Q: What does DFT (r2SCAN) give for apatite-type Sr5CuV3O13 (P63/m)?
A: The mean atomic volume is 14.9 A^3/atom.

Task: estimate the DFT (r2SCAN) result for the (114) surface of Fe2Co4Pt9Al (P4/mmm).
Answer: γ_surf 1.88 J/m2

Task: estimate the DFT (r2SCAN) result for the (131) BaIrSb2 surface (Cmcm).
Answer: vacuum work function 3.69 eV

Q: What does r2SCAN+rVV10 give for MgGa3As3Te (R3m)?
A: The ρ_calc is 4.87 g cm⁻³, the ΔE vs. competing phases is 128 meV/atom and the cohesive energy (E_coh) is 3.28 eV atom⁻¹.

Q: What does DFT (r2SCAN) give for Ca2Si (Fm-3m)?
A: The compression modulus is 39 GPa.

Task: estimate the hybrid DFT (HSE06) result for Li6Zn4Si3O13 (P63).
Answer: ΔHf -2.31 eV atom⁻¹

Q: What does G0W0 from r2SCAN, with the vacuum from r2SCAN give for the (10-10) 2H-aluminum nitride surface?
A: The IP (G0W0) is 7.48 eV and the G0W0 electron affinity is 1.11 eV.
Experimentally, AlN (P63mc) has an ionisation energy of 9.5 eV (air-exposed epitaxial film, unchanged after sputter and anneal, synchrotron ARUPS) and an electron affinity of 1.9 eV.

Q: What does DFT (r2SCAN) give for the (10-11) ScNbFeAl3 surface (P-3m1)?
A: The vacuum work function is 3.95 eV.

Q: What does DFT (r2SCAN) give for CuSc23Se24S24 (P1)?
A: The ρ_calc is 4.02 g cm⁻³ and the ΔE vs. competing phases is 86 meV/atom.

Q: What does DFT (r2SCAN) give for TiNbTc (I4mm)?
A: The net spin moment is 0.00 μB per atom.

Task: estimate the DFT (r2SCAN) result for KCaSF (Pnma).
Answer: calculated bandgap 3.51 eV

Task: estimate the DFT (r2SCAN) result for ScB3O6 (P63/m).
Answer: weighted surface energy γ̄ (Wulff shape) 0.62 J/m2, fractional area of the dominant set of symmetry-equivalent faces on the Wulff polyhedron 62 %, ECS flatness 1.63, elongation of the equilibrium crystal shape 1, equilibrium morphology sphericity 0.89 and formation energy E_f of 5 nm NPs -2.782 eV atom⁻¹

Task: estimate the DFT (r2SCAN) result for La16Ni8O33 (I-4).
Answer: largest local moment 1.53 Bohr magnetons, net magnetization 0.00 T, Fermi-level spin polarization magnitude 3 % and energy of the lowest non-ferromagnetic order relative to the ferromagnetic state -22 meV per magnetic atom

Q: What does DFT (r2SCAN) give for Na10TaGaP6 (P21/c)?
A: The shear modulus is 20 GPa and the Young's modulus (Y) is 50 GPa.

Q: What does DFT (r2SCAN) give for CaGd2O4 (Fd-3m)?
A: The shear modulus is 46 GPa and the Young's modulus (Y) is 122 GPa.

Task: estimate the DFT (r2SCAN) result for ScZrMnAl3 (P-3m1).
Answer: compression modulus 101 GPa

Q: What does hybrid DFT (HSE06) give for Ca3MnN3 (P63/m)?
A: The calculated direct band gap is 1.41 eV, the ρ_calc is 3.24 g cm⁻³ and the ΔE vs. competing phases is 19 meV/atom.

Q: What does DFT (r2SCAN) give for the (001) MgIr3Ge2 surface (Pnma)?
A: The vacuum work function is 4.40 eV.

Q: What does DFT (r2SCAN) give for MoGaSi (Fdd2)?
A: The mean atomic volume is 14.3 A^3/atom.

Q: What does DFT (r2SCAN) give for Ra2Pa2O7 (Imma)?
A: The ρ_calc is 8.40 g cm⁻³, the ΔE vs. competing phases is -183 meV/atom and the cohesive energy (E_coh) is 6.86 eV atom⁻¹.

Q: What does r2SCAN+rVV10 give for the (02-21) face of Sb(N3)3 (antimony triazide) (R-3)?
A: The γ_surf is 0.21 J/m2.

Task: estimate the DFT (r2SCAN) result for the (100) surface of CoGaAl2O6 (P2/c) (no spin).
Answer: γ_surf 1.65 J/m2

Q: What does DFT (r2SCAN) give for the (100) Si39C41 surface (Pm) (remark: may be polar)?
A: The γ_surf is 3.12 J/m2.

Task: estimate the r2SCAN+rVV10 result for a neutral Se vacancy in Sr7Al2Se9 (P312).
Answer: ΔM_tot per vacancy 0.00 Bohr magnetons